Simulation summary

Ge-doped GaN (P63mc, 2.78% of N sites substituted, 1.2×10²¹ cm⁻³), neutral dopants arranged periodically, fixed undoped r2SCAN cell, without spin-orbit interaction by LAK on r²SCAN geometries (remark: not checked against measurements; the valence band edge is ill-defined) => calculated mean energy of the minority-spin Ge p level in the gap (above the valence band edge) 1.11 eV, calculated bottom of the minority-spin Ge p level in the gap (above the valence band edge) 0.72 eV, calculated top of the minority-spin Ge p level in the gap (above the valence band edge) 1.61 eV, filling of the minority-spin Ge p level in the gap 67 %, share on Ge of the minority-spin Ge p level in the gap 31 %